First-principles data

We ran vdW-DF-cx on Pb3SnNb2O9 [No. 123] (same cell size and shape as Pb3SnTi2O9) and found that its density of states within about 0.4 eV of the Fermi energy is 0.270 states/eV per atom.
When Zn2GeP2Cl2 [No. 5] is calculated with PET-OMat-S+D3(BJ) (machine-learned potential), the incompressibility is 30 GPa.